DFT results

Ti3N2H [R3m] by linear response in PBEsol -> electron-phonon coupling strength 0.43
CsCl-type LiHg [Pm-3m] by linear response in PBEsol -> electron-phonon coupling strength 0.55
Na1 Pb3 [No. 221] by linear response in PBEsol -> electron-phonon coupling strength 1.01
Al2 Ni1 Si1 Sr1 [No. 107] by linear response in PBEsol -> electron-phonon coupling strength 0.31
PdH [P63mc] by linear response in PBEsol -> electron-phonon coupling strength 0.60
Ga4 Lu1 Mo2 [No. 139] by linear response in PBEsol -> electron-phonon coupling strength 0.41
CuS [F-43m] by linear response in PBEsol -> electron-phonon coupling strength 0.56
Ag1 Li1 Na1 Sn1 [No. 216] by linear response in PBEsol -> electron-phonon coupling strength 0.36
H1 N4 Ti5 [No. 166] by linear response in r2SCAN -> electron-phonon coupling strength 0.90
Sr1 Tl3 [No. 194] by linear response in PBEsol -> electron-phonon coupling strength 0.92
Ca2 Cu2 H1 P2 [No. 187] by linear response in PBEsol -> electron-phonon coupling strength 0.28
cubic perovskite CaPdH3 by linear response in PBEsol -> electron-phonon coupling strength 0.27
Ca1 N1 Pd1 [No. 131] by linear response in PBEsol -> electron-phonon coupling strength 0.13
Li1 Rh6 Si4 [No. 187] by linear response in PBEsol -> electron-phonon coupling strength 0.25
C4 Mo1 Nb1 Zr2 [No. 187] by linear response in PBEsol -> electron-phonon coupling strength 0.70
Ir1 Li1 Sc2 [No. 225] by linear response in PBEsol -> electron-phonon coupling strength 0.26
Tc2 Zr1 [No. 227] by linear response in PBEsol -> electron-phonon coupling strength 1.59
Ca [No. 194] by linear response in PBEsol -> electron-phonon coupling strength 0.16
Cd1 N1 Zr3 [No. 221] by linear response in PBEsol -> electron-phonon coupling strength 0.40
Ti2CN [P4/mmm] by linear response in PBEsol -> electron-phonon coupling strength 0.45
Al1 Be1 Li1 Rh1 [No. 216] by linear response in PBEsol -> electron-phonon coupling strength 0.50
Cd1 In3 [No. 221] by linear response in PBEsol -> electron-phonon coupling strength 0.84
B2 Mo1 Ti2 [No. 127] by linear response in PBEsol -> electron-phonon coupling strength 0.35
C14 Laves phase ThTc2 by linear response in PBEsol -> electron-phonon coupling strength 0.71